First-principles data

At the r²SCAN level, triclinic NiP₈ in P1, No. 1 shows a ρ_calc of 3.12 g/cc, a decomposition energy (negative if stable) of 115 meV/atom and a cohesive energy E_c of 3.56 eV atom⁻¹.
At the r²SCAN level, ThIrB in P213 shows a ρ_calc of 13.58 g/cc, a decomposition energy (negative if stable) of 229 meV/atom, a cohesive energy E_c of 7.11 eV atom⁻¹ and a D(E_F) of 0.58 per eV per atom.
At the r²SCAN level, trigonal Pd₄Ba₂Sb₂S in P3̄m1, No. 164 shows a ρ_calc of 7.33 g/cc, a decomposition energy (negative if stable) of 35 meV/atom, a cohesive energy E_c of 4.23 eV atom⁻¹ and a D(E_F) of 0.39 per eV per atom.
At the r²SCAN level, HgPb3 in Pm-3m shows a ρ_calc of 11.58 g/cc, a decomposition energy (negative if stable) of 22 meV/atom and a D(E_F) of 0.48 per eV per atom.
According to r2SCAN+rVV10, tetragonal Bi₂AgLa in P4/nmm, No. 129 has a ρ_calc of 9.83 g/cc, a decomposition energy (negative if stable) of -41 meV/atom, a cohesive energy E_c of 3.82 eV atom⁻¹ and a D(E_F) of 0.32 per eV per atom.
At the r2SCAN+rVV10 level, tetragonal TaTlNa₂Se₄ in I4̄2m, No. 121 shows a ρ_calc of 5.72 g/cc and a cohesive energy E_c of 3.96 eV atom⁻¹.
According to r²SCAN, Cu3NbSe3S in R3m has a ρ_calc of 5.18 g/cc, a decomposition energy (negative if stable) of -1 meV/atom and a cohesive energy E_c of 4.22 eV atom⁻¹.
At the r²SCAN level, Zr2HgN in P63/mmc shows a ρ_calc of 9.54 g/cc, a decomposition energy (negative if stable) of -34 meV/atom and a D(E_F) of 0.35 per eV per atom.
At the PBEsol level, tetragonal Sn₂CuNb₄B in I4/mcm, No. 140 shows a ρ_calc of 8.68 g/cc and a D(E_F) of 0.41 per eV per atom.
According to r2SCAN+rVV10, rhombohedral ordered SnTe₀.₅Se₀.₅ in R3m, No. 160 has a ρ_calc of 6.24 g/cc, a decomposition energy (negative if stable) of 24 meV/atom and a cohesive energy E_c of 3.36 eV atom⁻¹.
At the r²SCAN level, monoclinic BeGeO₃ in Cc, No. 9 shows a ρ_calc of 3.78 g/cc, a decomposition energy (negative if stable) of 98 meV/atom and a cohesive energy E_c of 5.43 eV atom⁻¹.
According to r²SCAN, PdAlO2 in R-3m has a ρ_calc of 6.63 g/cc, a decomposition energy (negative if stable) of -11 meV/atom, a cohesive energy E_c of 5.57 eV atom⁻¹ and a D(E_F) of 0.11 per eV per atom.
At the r²SCAN level, rhombohedral TlHg₂Au₄ in R3̄m, No. 166 shows a ρ_calc of 14.81 g/cc, a decomposition energy (negative if stable) of 38 meV/atom, a cohesive energy E_c of 2.38 eV atom⁻¹ and a D(E_F) of 0.35 per eV per atom.
At the r2SCAN+D4 level, orthorhombic Ga₄P₃SCl in Pnma, No. 62 shows a ρ_calc of 3.77 g/cc and a decomposition energy (negative if stable) of 4 meV/atom.
At the r2SCAN+rVV10 level, tetragonal LuOI in P4/nmm, No. 129 shows a ρ_calc of 7.81 g/cc, a decomposition energy (negative if stable) of -92 meV/atom and a cohesive energy E_c of 5.92 eV atom⁻¹.
At the r²SCAN level, tetragonal Be₃Mn in P4/mmm, No. 123 shows a ρ_calc of 3.93 g/cc, a decomposition energy (negative if stable) of 72 meV/atom, a cohesive energy E_c of 3.77 eV atom⁻¹ and a D(E_F) of 0.33 per eV per atom.
At the r2SCAN+rVV10 level, tetragonal SnCaSe₂ in I4₁/amd, No. 141 shows a ρ_calc of 4.96 g/cc and a cohesive energy E_c of 4.14 eV atom⁻¹.
At the r²SCAN level, orthorhombic GaScSeS₂ in Pmn2₁, No. 31 shows a ρ_calc of 3.80 g/cc, a decomposition energy (negative if stable) of 7 meV/atom and a cohesive energy E_c of 4.52 eV atom⁻¹.
At the PBEsol level, rhombohedral ThYS₂ in R3̄m, No. 166 shows a ρ_calc of 7.46 g/cc and a D(E_F) of 0.54 per eV per atom.
According to PBEsol, tetragonal ThOTe in P4/nmm, No. 129 has a ρ_calc of 9.89 g/cc and a D(E_F) of 0.01 per eV per atom. In experiments on it, the density is 9.72 g/cm³ (PbFCl type, X-ray density, X-ray diffraction).
According to r²SCAN, cubic Al₁₆Pt₇Li₆ in Fm3̄m, No. 225 has a ρ_calc of 6.74 g/cc, a decomposition energy (negative if stable) of 29 meV/atom, a cohesive energy E_c of 4.49 eV atom⁻¹ and a D(E_F) of 0.19 per eV per atom.
According to r2SCAN+rVV10, tetragonal RbN₃ in P4/mmm, No. 123 has a ρ_calc of 2.79 g/cc, a decomposition energy (negative if stable) of 25 meV/atom and a cohesive energy E_c of 4.02 eV atom⁻¹. Experimentally, RbN3 (tetragonal, I4/mcm) has a density of 2.79 g/cm³ (298 K).
At the r²SCAN level, orthorhombic AuMg₂ in Pnma, No. 62 shows a ρ_calc of 7.16 g/cc, a decomposition energy (negative if stable) of -9 meV/atom, a cohesive energy E_c of 2.80 eV atom⁻¹ and a D(E_F) of 0.34 per eV per atom.
According to r²SCAN, monoclinic BaPbC₂O₆ in Pm, No. 6 has a ρ_calc of 5.19 g/cc, a decomposition energy (negative if stable) of 27 meV/atom and a cohesive energy E_c of 5.66 eV atom⁻¹.